Computed values

Crystal	Symmetry	System	Method	Remark	Result
orthorhombic LaOs₂B₂	Fddd	C-on-B substitution, 1 in 12	DFT-PBEsol	-	density of states within about 0.4 eV of the Fermi level 0.394 states/eV per atom
cubic Ni₇Sn	Fm3̄m	-	DFT-PBEsol	-	density of states within about 0.4 eV of the Fermi level 1.349 states/eV per atom; spin polarisation near the Fermi level -37.94 %; largest spin moment on one atom 0.589 μB
orthorhombic Cu₁₄ZnGe	Amm2	neutral vacant Cu site (site 4 of 7), 48-atom cell	DFT-HSE06	-	density of states within about 0.4 eV of the Fermi level 0.232 states/eV per atom
monoclinic Sn₃GeSi₁₂	Cm	Ga-on-Sn substitution (next to 3 Si and 1 Sn), 1 in 9	DFT-r2SCAN	doubtful: the average over energy may be far from the value at the Fermi level itself, and can even change the other way	density of states within about 0.4 eV of the Fermi level 0.057 states/eV per atom
tetragonal SrRu₂SiP	I4mm	Mn-on-Ru substitution, 1 in 10	vdW-DF2	-	density of states within about 0.4 eV of the Fermi level 0.496 states/eV per atom; spin polarisation near the Fermi level -7.56 %; net spin moment of the cell 1.079 μB; largest spin moment on one atom 1.091 μB
tetragonal Fe₂CoSnN	P4/mmm	-	DFT-r2SCAN	-	density of states within about 0.4 eV of the Fermi level 0.601 states/eV per atom; spin polarisation near the Fermi level -33.95 %; largest spin moment on one atom 2.267 μB
orthorhombic ditantalum silicide	Pnma	-	DFT-PBEsol	-	density of states within about 0.4 eV of the Fermi level 0.361 states/eV per atom
Co3Cu2NiAl6	Pm	-	vdW-DF-C09	doubtful	density of states within about 0.4 eV of the Fermi level 0.482 states/eV per atom
tetragonal Ca₂Zn₁₁CuGe₄	I4/mmm	-	N12	-	density of states within about 0.4 eV of the Fermi level 0.240 states/eV per atom
tetragonal Nb₂AlSb₃	P4̄m2	-	DFT-HSE06	-	density of states within about 0.4 eV of the Fermi level 0.184 states/eV per atom
trigonal Mg₃TiZn₈	P3m1	-	DFT-HSE06	-	density of states within about 0.4 eV of the Fermi level 0.346 states/eV per atom
rhombohedral Ca₂LaAl₉	R3̄m	Sr-on-Ca substitution, 1 in 8	DFT-PBEsol	-	density of states within about 0.4 eV of the Fermi level 0.447 states/eV per atom
hexagonal CaLa₂Au₆	P6/mmm	-	r2SCAN+D4+SOC	-	density of states within about 0.4 eV of the Fermi level 0.584 states/eV per atom
tetragonal Ta₂VCr	P4/mmm	-	AM05	-	density of states within about 0.4 eV of the Fermi level 1.331 states/eV per atom
cubic Ti₄Ni₂O	Fd3̄m	Mn-on-Ti substitution (16-fold site), 1 in 16	DFT-HSE06	-	density of states within about 0.4 eV of the Fermi level 0.323 states/eV per atom; spin polarisation near the Fermi level 19.85 %; net spin moment of the cell 16.15 μB; largest spin moment on one atom 4.106 μB
tetragonal CaRhN	P4₂/mmc	Ga-on-Rh substitution, 1 in 8	mBEEF	-	density of states within about 0.4 eV of the Fermi level 0.412 states/eV per atom